First-principles data

[DFT-PBEsol] Ba2PbAs2 in Cmc21: formation energy = -0.83 eV/atom
[DFT-r2SCAN] cubic CsI in Fm-3m, -3% equibiaxial strain in (001): conduction-band effective mass = 0.35 mₑ [lab value: unstrained CsI (CsCl type, Pm-3m): electron mass = 0.96 m_e (polaron mass)]
[SCAN] rhombohedral MgY4ScOs2 in R-3m, P = 4.5 GPa: density of states N(E) averaged over approximately EF ± 0.2 eV = 0.626 states/eV per atom
[DFT-PBE] tetragonal KLaMn2O6 in P4/mmm, alternating spin-up and spin-down (001) planes (remark: doubtful: it includes the strain energy of another functional's geometry): total energy relative to the ferromagnetically initialized calculation = -93.27 meV per Mn atom
[DFT-HSE06] tetragonal AlNbO4 in P-421m: calculated VBM–CBM gap = 4.25 eV
[DFT-PBE] Sc4In3N7 in C2/m: smallest first-neighbour distance of nitrogen = 2.205 Å, distance from N to its farthest first-shell neighbor = 2.363 Å
[MACE-MPA-0 (machine-learned potential)] Si3Sn in P-4m2, -0.8% biaxial strain in the (001) plane (remark: without LO-TO splitting): highest Γ-point phonon frequency = 402 cm^-1
[PBE+U] orthorhombic K2Na3NiO4 in Pmn21: a-axis length = 7.618 Å, lattice constant b = 7.238 Å, lattice parameter c = 5.949 Å